Within DFT (LDA), Sc₂ZrAlC (P4/mmm, tetragonal) is found to have a density of states within about 0.4 eV of the Fermi level of 0.423 states/eV per atom.
Within vdW-DF-C09, Ba2Ta5Nb3O12 (Fmmm) is found to have a density of states within about 0.4 eV of the Fermi level of 0.235 states/eV per atom.
Within hybrid DFT (HSE06), Pu2ZnPd3 (R-3m) is found to have a density of states within about 0.4 eV of the Fermi level of 0.416 states/eV per atom, a spin polarisation near the Fermi level of 43.51 % and a largest spin moment on one atom of 5.187 μB.
W substituting for Ti (site 3 of 3) in Ti5RhPd4 (P4/mmm) (1 in 20) was studied in DFT (PBEsol), where its density of states within about 0.4 eV of the Fermi level equals 1.107 states/eV per atom.
Within DFT (r2SCAN), a substitutional Ta impurity at the Zr site in Zr₂In₉ (P3̄m1, trigonal) (1 of 6 replaced) is found to have a density of states within about 0.4 eV of the Fermi level of 0.406 states/eV per atom.
Within DFT (PBEsol), a neutral vacancy in hcp barium (supercell of 36 atoms) is found to have a density of states within about 0.4 eV of the Fermi level of 1.732 states/eV per atom.
A neutral Pd-on-Au antisite in Pd2AuZn3 (P4/mmm) (24-atom cell) was studied in HISS, where its density of states within about 0.4 eV of the Fermi level equals 0.237 states/eV per atom.
ScZr4N (P-1) was studied in optPBE-vdW, where its density of states within about 0.4 eV of the Fermi level equals 1.000 states/eV per atom.